Crystal & System & Functional & Remark & Result \\
\hline
adsorbate-free Ru (0001) facet & surface Ru atom (bonded to 9 Ru, and to O and C of the adsorbate; level with the adsorbate-free surface's top heavy atom; one of 3 alike) beside intact adsorbed W(CO)6, coverage = 0.99/nm2 & r2SCAN ΔSCF on r2SCAN+rVV10 geometries & its lab check passed, but had no case like this; at best metastable, as a reacted form is lower & Fermi-referenced Ru 3d5/2 XPS binding energy calibrated to a single measured peak 279.87 eV; Ru 3d5/2 core-level shift with respect to the substrate line -0.12 eV; Ru 3d5/2 core-level shift excluding final-state screening, relative to the same line of the substrate -0.09 eV; final-state (screening) contribution to the Ru 3d5/2 binding energy shift from the substrate line -0.03 eV \\
clean (110)-oriented RuAl surface & surface Ru atom (bonded to H, 6 Al and 4 Ru, and to Ge of the adsorbate; 0.1 Å above the adsorbate-free surface's top heavy atom; one of 2 alike) beside reacted GeH4 (split into GeH2 (on Ru) and 2 × H (on Ru)), coverage = 1.00/nm2 & r2SCAN ΔSCF on r2SCAN+rVV10 geometries & its lab check passed, but had no case like this; its calibration, in a metal, may not carry over; other products may be lower & Fermi-referenced Ru 3d5/2 XPS binding energy calibrated to a single measured peak 278.89 eV \\